Calculated properties

We ran r2SCAN meta-GGA on Zn incorporated on the Si sublattice in 3C-silicon carbide (q = -2) and found that its distance from Zn to C (the 4 nearest C) is 2.03 Å and its stretching force constant between Zn and C (the 4 nearest C) is 6.2 eV/Å².

When the Zn interstitial in carbon (Fd-3m, #227) (q = -1, spin S = 1/2) is calculated with DFT (PBEsol) (remark: from a small supercell, whose images affect the defect strongly), the distance from Zn to C (the 4th nearest C) is 1.79 Å, the stretching force constant between Zn and C (the 4th nearest C) is 21.6 eV/Å², the distance from Zn to C (the 5th nearest C) is 1.89 Å and the stretching force constant between Zn and C (the 5th nearest C) is 11.9 eV/Å².